Within GFN1-xTB (tight binding), Si is found to have a shear modulus (VRH average) of 47.10 GPa, a Hill-averaged Young's modulus of 119.0 GPa, an elastic constant C11 of 129.4 GPa, an elastic constant C12 of 61.29 GPa and an elastic constant C44 of 58.52 GPa. Measurements on it find a shear modulus of 64.1 GPa, a Young's modulus of 169 GPa (diamond, 298 K, in the (111) plane), a C11 of 166 GPa (diamond, single crystal, pure), a C12 of 64 GPa (single crystal, 300 K) and a C44 of 79.56 GPa (cubic, single crystal).